Computed values

TlAsSe2 in R3m
functional: MACE-MPA-0 (machine-learned potential)
lowest optical phonon at the zone centre (negative if imaginary): 43.46 cm⁻¹

LaAgMo2O8 in I-4, under an applied pressure of 15 GPa
functional: GGA-PBEsol
lowest optical phonon at the zone centre (negative if imaginary): 65.09 cm⁻¹
mean electronic relative permittivity: 6.198
long-wavelength refractive index (mean over directions): 2.490
birefringence (extraordinary less ordinary index): -0.081

wurtzite InAs in P6_3mc, -1.6% uniaxial deformation along [0001]
functional: rev-vdW-DF2
lowest optical phonon at the zone centre (negative if imaginary): 45.03 cm⁻¹

Al4P2AsSb in P-42m
functional: DFT-LDA
lowest optical phonon at the zone centre (negative if imaginary): 84.53 cm⁻¹